Crystal & Method & Remark & Result \\
\hline
zinc-blende ZnTe(100) on cubic AgSbF$_6$(100) & r2SCAN+rVV10 with HSE06 band edges & - & valence band step from AgSbF$_6$ to ZnTe 2.51 eV; conduction band step from AgSbF$_6$ to ZnTe 1.21 eV \\
crystalline BeNi gate electrode on amorphous HfO$_2$, with 4.5 interfacial O atoms per nm² & DFT (r2SCAN) & a learned potential made the glass; this method failed its lab check & Φ$_m$,eff 4.365 eV \\
sinoite-structured Si$_2$N$_2$O(010) with an Ag(001) overlayer & r2SCAN+rVV10 & - & equilibrium interface separation d$_{eq}$ 1.83 Å \\
AlAsSb (31.25% Sb)/Al$_{0.25}$Ga$_{0.75}$As$_{0.75}$Sb$_{0.25}$ interface grown on AlAs$_{0.6875}$Sb$_{0.3125}$(001) & HSE06 + SOC & - & conduction band step from AlAs$_{0.6875}$Sb$_{0.3125}$ to Al$_{0.25}$Ga$_{0.75}$As$_{0.75}$Sb$_{0.25}$ -0.184 eV; valence band step from Al$_{0.25}$Ga$_{0.75}$As$_{0.75}$Sb$_{0.25}$ to AlAs$_{0.6875}$Sb$_{0.3125}$ -0.327 eV; calculated band gap E$_g$ of AlAs$_{0.6875}$Sb$_{0.3125}$ 1.599 eV; calculated band gap E$_g$ of Al$_{0.25}$Ga$_{0.75}$As$_{0.75}$Sb$_{0.25}$ 1.088 eV \\
Mg-terminated cubic perovskite-structured KMgF$_3$(001) with a Fe(110) overlayer & r2SCAN+rVV10 with HSE06 band edges & - & n-type SBH 4.33 eV \\
cubic CuI(110) on cubic CdS(110) & hybrid DFT (HSE06) & not checked against measurements & valence band step from CdS to CuI 1.35 eV; conduction band step from CdS to CuI 1.79 eV \\
3C-SiC(110) covered by MgY & DFT (r2SCAN) & - & interfacial energy per unit area (γ$_{int}$) 1.23 J m-2 \\
InGaP$_2$(001) covered by TaNi$_2$ & DFT (r2SCAN) & - & interfacial energy per unit area (γ$_{int}$) 0.53 J m-2 \\
amorphous SiSnO$_4$/Ge & DFT (r2SCAN) & a learned potential made the glass; this method failed its lab check & density ρ of the insulating film 3.737 g/cm³; insulator ε$_∞$ 2.690 \\
zinc-blende AlSb(110) on tetragonal PbTiO$_3$(210) & r2SCAN+rVV10 with HSE06 band edges & - & valence band step from PbTiO$_3$ to AlSb 2.26 eV; conduction band step from PbTiO$_3$ to AlSb 0.95 eV \\
rhombohedral SrSn$_2$As$_2$(0001) deposited on monoclinic Te$_2$O$_5$(001) & r2SCAN+rVV10 with HSE06 band edges & this method failed a lab check: a barrier's change between two metals on one substrate & n-type SBH 0.25 eV; p-type SBH 3.08 eV \\
fluorite-structured ThO$_2$(110) with an Ir(111) overlayer & r2SCAN+rVV10 with HSE06 band edges & - & n-type SBH 3.51 eV \\
orthorhombic Si$_2$CN$_4$(100) on top of bcc Ta(100) & r2SCAN+rVV10 & this method missed its lab check & film's through-thickness static dielectric constant κ 5.13 \\
HfO$_2$(111) (baddeleyite type) with an Ir(001) overlayer & r2SCAN+rVV10 & - & equilibrium interface separation d$_{eq}$ 1.77 Å \\
crystalline NbTaC$_2$ gate electrode on amorphous HfSiO$_4$ & r2SCAN with HSE06 band edges & a learned potential made the glass; doubtful & p-type SBH 4.282 eV \\
amorphous SiO$_2$/largely crystalline HfO$_2$ with a mixed oxide layer of 50% Sr and 50% Y & DFT (r2SCAN) & a learned potential made the glass & Vth change -0.611 V; increase in total thickness (Δd) 2.542 Å; relative energy per cation (crystalline oxide = 0) -0.616 eV \\